GdVO4 (I41/amd); PBE; magnetic moment 0.00 μB per atom
thortveitite-type indium digermanate (C2/m); r2SCAN; magnetic moment 0.00 μB per atom
W4CoC2P2 (P-4m2); r2SCAN; magnetic moment 0.00 μB per atom
C4O2NCl3 (P21); r2SCAN+D4; magnetic moment 0.00 μB per atom
LiBiSe2 (I4_1/amd); r2SCAN; magnetic moment 0.00 μB per atom
RbRuCl6 (C2/c); r2SCAN+rVV10; magnetic moment 0.00 μB per atom
URuSi (Pnma); r2SCAN; magnetic moment 0.00 μB per atom
CsCo5S4 (C2/m); r2SCAN; magnetic moment 0.33 μB per atom